Simulation summary

At the PBEsol+DMFT level, Y₂Ni₂Au (#65) shows a largest long-lived d-shell local moment in the paramagnetic state of 0.078 μ_B, a largest instantaneous d-shell magnetic moment of 0.994 μ_B and a m*/m_band of 1.164.

At the PBEsol+DMFT level, Y₂FeAu (#123) shows a largest long-lived d-shell local moment in the paramagnetic state of 0.859 μ_B, a largest instantaneous d-shell magnetic moment of 1.914 μ_B and a m*/m_band of 1.704.

According to PBEsol+DMFT, Co2PtPdCuSi (Pmm2) (1 + 1 superlattice) has a largest long-lived d-shell local moment in the paramagnetic state of 1.027 μ_B, a largest instantaneous d-shell magnetic moment of 1.626 μ_B and a m*/m_band of 2.822.

At the PBEsol+DMFT level, TiAuGeSi (#129) shows a largest long-lived d-shell local moment in the paramagnetic state of 0.129 μ_B, a largest instantaneous d-shell magnetic moment of 1.646 μ_B and a m*/m_band of 1.122.

According to PBEsol+DMFT, Mo3MnInSnC2 (P3m1) (1 + 1 superlattice) has a largest long-lived d-shell local moment in the paramagnetic state of 0.823 μ_B, a largest instantaneous d-shell magnetic moment of 2.096 μ_B and a m*/m_band of 1.460.

According to PBEsol+DMFT, TaVSi₄ (#123) (superlattice, 1/1 stacking) has a largest long-lived d-shell local moment in the paramagnetic state of 0.101 μ_B, a largest instantaneous d-shell magnetic moment of 1.837 μ_B and a m*/m_band of 1.097.

According to PBEsol+DMFT, PdPtZn₂O₄ (#166) (superlattice, 2/2 stacking) has a largest long-lived d-shell local moment in the paramagnetic state of 0.056 μ_B, a largest instantaneous d-shell magnetic moment of 0.840 μ_B and a m*/m_band of 1.029.

According to PBEsol+DMFT, SmCoSi (#129) has a largest long-lived d-shell local moment in the paramagnetic state of 0.194 μ_B, a largest instantaneous d-shell magnetic moment of 1.392 μ_B and a m*/m_band of 1.209.